First-principles data

compound, functional, remark, energy barrier for migration of molybdenum self-interstitials parallel to [3-50] [eV]
Mo self-diffusion along the Σ17 (530)[001] symmetric tilt grain boundary in bcc Mo, r2SCAN meta-GGA, this method missed its lab check; may depend on the cell's width, 1.33